Computed values

formula; case; functional; remark; transition level above valence band of 4H-SiC (0/-1) [eV]
O added to a threefold-coordinated Si atom (bonded to three C) near the interface of SiO₂ with the polar surfaces of 4H-SiC (model 3); d = 0.7 Å into 4H-SiC, interface 1: SiO₂/Si-face 4H-SiC(0001); r²SCAN; "one site in one model; a lower structure may be missing; the same calculation in HSE06 missed its lab check"; 0.37